Computed values

α-cristobalite SiO2(101) with 4.9 NH2 per nm², etch step (*O)SiF3 + HCl(g) → *OH + SiClF3(g) (HCl breaking the last Si-O back bond; once the site has reacted with 2 HF), 1.63 nm² cell; HSE06-D3(BJ)//r2SCAN+rVV10 with a ωB97M-V cluster correction (remark: r2SCAN+rVV10 missed its lab check on barriers; a higher saddle may lie on the way; the surface is metastable, as it has a lower form); transition state energy ETS referenced to the free reactants: 1.04 eV; backward barrier from the surface-bound products: 0.76 eV
Cl-terminated Si(111) with one Cl per top-layer Si atom, etch step Cl(g) → Cl (on the site's own Si), with the surface's Si-Si and Si-Si (the named bond) parted, and Si-Cl formed (the first reaction of Cl• near the Si-Si back bond of (*Si)2SiCl2; once the site has reacted with 1 Cl2), 1.15 nm² cell; HSE06-D3(BJ)//r2SCAN+rVV10 (remark: this method missed its lab check on barriers; an adsorbed atom starts beneath the surface; another bond may react more easily; includes the strain of a crowded layer; semilocal DFT tends to lower or remove radicals' barriers; without the halogen atom's spin-orbit coupling); apparent activation barrier relative to the separated reactants: 0.15 eV
amorphous SiOₓ with x = 1.75 (modelled as Si40O70), reaction Si-Si + HBr → Si-Br + H-Si of one molecule with one Si-Si bond, mean over 3 typical bonds; rev-vdW-DF2 on r2SCAN+rVV10 geometries (remark: barely checked against measurements; the glass is a bond-switching model; probably about 0.2 eV too low, to judge by coupled cluster on molecules; many such bonds gave no path); energy of the transition state with respect to the separated reactants (free molecule and glass): 2.15 eV; reaction barrier measured from the molecule's most stable state beside the bond: 1.49 eV
LaAlO3 glass, reaction Al-O + H2S → Al-SH + H-O of one molecule with one Al-O bond, at one 1.73 Å bond picked for a low transition state, with the attacked Al bonded to 4 O, and the leaving O to 2 Al and 1 La at angles of 114° and 138° to the bond; rev-vdW-DF2 on r2SCAN+rVV10 geometries (remark: barely checked against measurements; a learned potential made the glass; other bonds change too; probably about 0.2 eV too low, to judge by coupled cluster on molecules; the search is unsure in glasses with a metal; the attacked bond doesn't fully break; includes a lasting rearrangement of the glass); energy of the transition state with respect to the separated reactants (free molecule and glass): 1.14 eV